Simulation summary

With r2SCAN ΔSCF on r2SCAN+rVV10 geometries, we obtain for a surface Rh atom (bonded to 9 Rh, and to Br of the adsorbate; level with the adsorbate-free surface's top heavy atom; one of 8 alike) beside reacted SiBr4 (split into BrSi (on Rh) and 3 × Br (on Rh)) on clean (111) surface of rhodium (surface concentration Γ = 1.01 nm⁻²) (remark: its lab check passed, but had no case like this; other products may be lower) a Rh 3d5/2 core-level binding energy relative to EF (calibrated against one experimental peak) of 306.88 eV, a XPS chemical shift of Rh 3d5/2 from the substrate component of -0.34 eV, an initial-state contribution to the Rh 3d5/2 core-level shift relative to the substrate peak of -0.41 eV and a Rh 3d5/2 final-state shift vs. the substrate line of 0.07 eV.